Calculated properties

* Zr<sub>2</sub>YCa<sub>3</sub>N<sub>6</sub>, slab cut parallel to the (010) plane, ~10 Å thick ({11-20} of the parent hexagonal lattice), outermost Ca replaced by Mg: DFT-PBEsol mean distance to the nearest neighbour 2.169 Å, height between the outermost atoms 8.245 Å, distance from a replaced site to the nearest atom of the rest of the film 2.178 Å
* PbSrSe<sub>2</sub> [R-3m, no. 166]: DFT-PBEsol formation energy -1.29 eV/atom
* MgCa<sub>2</sub>Sr<sub>2</sub> (1 1 0) [I4/mmm, no. 139], film thickness 8.8 Å: optB88-vdW (remark: doubtful) density of states within about 0.2 eV of the Fermi level 1.169 states/eV per atom
* RhRuSrP<sub>2</sub> [I-4m2, no. 119]: DFT-PBEsol density of states within about 0.4 eV of the Fermi level 0.356 states/eV per atom